{"compound": "Ba2TlPCl2", "space_group": "P-6m2", "method": "MS2", "remark": "doubtful", "m_h* (harmonic average over directions) [m_0]": 5.731}